Simulation summary

| Crystal | Space group | Case | Theory | Remark | Isotropic hyperfine parameter a for zirconium-91 [MHz] |
|---|---|---|---|---|---|
| tetragonal ZrSiO₄ | #141 | Al_Si-F_O pair, charge -1, spin 1/2, about Cs symmetry, nucleus: Zr with 7 O at 2.16 to 2.34 Å and 1 F at 2.25 Å, with the most spin | HSE06 | hardly checked against measurements for such a metal; much of the isotropic part may be the PAW potential's error; the isotropic part is numerically unsure by about 3 MHz; the orbital term is left out, and may be large; the isotropic part lacks core polarization | 167 |
| monoclinic ZrO2 | P21/c | La on Zr's site next to Ta on Zr's site, charge +1, spin 1/2, about C1 symmetry, nucleus: Zr with 7 O at 2.03 to 2.27 Å, 2.27 Å from the atom with the most spin | DD-PBE0 on HSE06 geometries | hardly checked against measurements for such a metal; a lower, rearranged state exists; the isotropic part is numerically unsure by about 3 MHz; the isotropic part lacks core polarization | 4.80 |
| ZrHfO₄ | #7 | N_O-N_O pair, polar orthorhombic phase, Hf and Zr in alternate (001) planes, charge +1, spin 1/2, on the O site with 1 Hf and 2 Zr at a mean 2.11 Å and the O site with 1 Hf and 2 Zr at a mean 2.11 Å, about C1 symmetry, nucleus: Zr with 5 O at 2.05 to 2.22 Å and 2 N at 2.06 to 2.20 Å, 2.06 Å from the atom with the most spin | PBEsol on HSE06 geometries | the isotropic part is numerically unsure by about 3 MHz; the isotropic part lacks core polarization | 8.32 |
| alpha-quartz SiO2 | P3221 | Al on Si's site next to Zr on Si's site, charge 0, spin 1/2, about C1 symmetry, nucleus: Zr with 4 O at 1.90 to 2.03 Å, part of the defect, 2.03 Å from the atom with the most spin | PBEsol on HSE06 geometries | HSE06, which gave the structure, may spread the hole too far; the isotropic part is numerically unsure by about 3 MHz; the isotropic part lacks core polarization | 12.0 |